Calculated properties

* Rh3Cu5 (R-3m), neutral Rh-on-Cu antisite (site 3 of 3), 32-atom cell: r²SCAN D(E) averaged from about 0.4 eV below to about 0.4 eV above EF 0.971 states/eV per atom
* Ag3Te2 (P2), Li substituting for Ag (10-fold site), 1 in 18: GGA-PBEsol D(E) averaged from about 0.4 eV below to about 0.4 eV above EF 0.448 states/eV per atom
* vanadium gallium carbide (V2GaC) (P6_3/mmc): GGA-PBEsol D(E) averaged from about 0.4 eV below to about 0.4 eV above EF 0.556 states/eV per atom
* TaSe2 (P-6m2), Ru substituting for Ta (site 1 of 3), 1 in 16: TM (remark: doubtful: it includes the strain energy of another functional's geometry) ΔE_sub 0.75 eV